(111)-oriented Si slab terminated with one H per top atom and then given 7.8 F-for-H substitutions per nm², recoil ejection of F from the surface, F recoil perpendicular to and away from the surface, outermost site, 1 F–Si surface bond, cell area 1.15 nm², 0 K by PBEsol on r2SCAN geometries (remark: the same calculation in r2SCAN missed its lab check on differences between elements' cohesive energies) → unrelaxed removal energy of neutral F (all atoms fixed) 6.10 eV